r2SCAN+rVV10 run on Zn(NO3)2 (R-3) finished: enthalpy of formation = -0.63 eV atom⁻¹; vs expt.: Zn(NO3)2 (Pa-3): formation enthalpy = -483.7 kJ/mol (298 K)
r2SCAN+rVV10 run on cubic GdMgPtPb (F4̄3m, #216) finished: enthalpy of formation = -0.49 eV atom⁻¹
r2SCAN run on tetragonal RbCuI₄ (P4₂/m, #84) finished: enthalpy of formation = -0.61 eV atom⁻¹
r2SCAN run on trigonal Pd₃H₂ (P3̄m1, #164) finished: enthalpy of formation = -0.06 eV atom⁻¹
r2SCAN run on NiS (P42/m) finished: enthalpy of formation = -0.43 eV atom⁻¹; vs expt.: NiS (millerite, R3m): formation enthalpy = -82 kJ/mol (298.15 K)
r2SCAN+U+rVV10 run on vivianite (Fe₃(PO₄)₂·8H₂O) finished: enthalpy of formation = -1.47 eV atom⁻¹
PBE run on CrMnSb2 (Pmma) finished: enthalpy of formation = 0.06 eV atom⁻¹
r2SCAN+rVV10 run on hexagonal RhSeCl (P6₃mc, #186) finished: enthalpy of formation = -0.76 eV atom⁻¹
r2SCAN run on rhombohedral FeInO₃ (R3m, #160) finished: enthalpy of formation = -1.75 eV atom⁻¹
r2SCAN run on hexagonal BaMg₂F₆ (P6₃/mcm, #193) finished: enthalpy of formation = -3.94 eV atom⁻¹
r2SCAN+U run on monoclinic FeP₂O₇ (P2₁, #4) finished: enthalpy of formation = -2.06 eV atom⁻¹
r2SCAN+U run on orthorhombic MgV₂O₄ (Imma, #74) finished: enthalpy of formation = -2.63 eV atom⁻¹
r2SCAN+rVV10 run on tetragonal Cs₃Ca₂Br₇ (I4/mmm, #139) finished: enthalpy of formation = -2.22 eV atom⁻¹
r2SCAN run on orthorhombic Ca₃Nd₂Zn₇ (Pbcm, #57) finished: enthalpy of formation = -0.25 eV atom⁻¹
r2SCAN run on orthorhombic Ti₃VFe₂P₃ (Amm2, #38) finished: enthalpy of formation = -1.05 eV atom⁻¹
PBE run on hexagonal IrSn (P6/mmm, #191) finished: enthalpy of formation = -0.14 eV atom⁻¹
r2SCAN run on orthorhombic Rb₄BaS₃ (Imm2, #44) finished: enthalpy of formation = -1.43 eV atom⁻¹
r2SCAN+D4 run on PNH2F2 (P21/m) finished: enthalpy of formation = -1.29 eV atom⁻¹
r2SCAN+rVV10 run on tetragonal Mn₂NiP (P4/nmm, #129) finished: enthalpy of formation = -0.30 eV atom⁻¹
r2SCAN+rVV10 run on K2BaPtSe5 (P21/m) finished: enthalpy of formation = -1.12 eV atom⁻¹
r2SCAN run on LiBPO4F (Cc) finished: enthalpy of formation = -2.62 eV atom⁻¹
PBE run on tetragonal Zr₂Ni₂InSb (I4̄2d, #122) finished: enthalpy of formation = -0.63 eV atom⁻¹
r2SCAN+rVV10 run on trigonal LaSnI (P3̄m1, #164) finished: enthalpy of formation = -1.15 eV atom⁻¹
r2SCAN+rVV10 run on HfGeTe3 (C2/m) finished: enthalpy of formation = -0.50 eV atom⁻¹